Simulation summary

1. hydroxylated α-cristobalite SiO2(101) (single silanols, 4.9 OH/nm²), band of the Zn-O stretch of O bonded to Hf and Zn (one mode per cell) at the reacting site after the step Zn-O-H* + Hf(NMe2)4 → Zn-O-Hf(NMe2)3* + HNMe2 (earlier: ZnMe2 binds at O-H and loses Me as CH4, then H2O replaces the grafted group's Me with OH, releasing CH4), slab model with a cell area of 1.6 nm²: PBEsol (remark: not checked against measurements; the product may have lower forms; rough, from few k-points) integrated IR absorption intensity per cell, summed over both in-plane polarisations 100 km/mol